Formula, Symmetry, System, Method, Formation energy of the ionised donor at the conduction-band bottom [eV]
monoclinic LiCu₄Cd₁₀Ga₅S₂₀, "P2, No. 3", indium incorporated on the cadmium sublattice, "derived from HSE06, and from a hydrogen-like model (on r2SCAN's band mass), and from the study of a defect (r2SCAN, against HSE06's band edges)", -0.41
rhombohedral NaAgCl₂, "R3̄m, No. 166", cadmium incorporated on the silver sublattice, "derived from HSE06, and from the study of a defect (r2SCAN, against HSE06's band edges, with one trapped carrier's self-interaction removed)", 2.73
Fr2PbO2, P-1, F on O's site, "derived from HSE06, and from the study of a defect (r2SCAN, against HSE06's band edges, with one trapped carrier's self-interaction removed)", 1.59
senarmontite (Sb₂O₃), -, fluorine incorporated on the oxygen sublattice, "derived from HSE06, and from the study of a defect (r2SCAN+rVV10, against HSE06's band edges)", 2.12
trigonal Na₂PbS₂, "P3̄, No. 147", chlorine incorporated on the sulfur sublattice, "derived from HSE06, and from a hydrogen-like model (on r2SCAN's band mass), and from the study of a defect (r2SCAN, against HSE06's band edges)", 1.37
trigonal SnSeS, "P3m1, No. 156", chlorine incorporated on the sulfur sublattice, "derived from HSE06, and from the study of a defect (r2SCAN+rVV10, against HSE06's band edges, with one trapped carrier's self-interaction removed)", 0.92
rhombohedral Cd₄SeS₃, "R3̄m, No. 166", chlorine incorporated on the sulfur sublattice, "derived from HSE06, and from a hydrogen-like model (on r2SCAN's band mass), and from the study of a defect (r2SCAN, against HSE06's band edges)", -0.44
claudetite (As₂O₃), "P2₁/c, No. 14", fluorine incorporated on the oxygen sublattice, "derived from HSE06, and from the study of a defect (r2SCAN+rVV10, against HSE06's band edges)", 3.74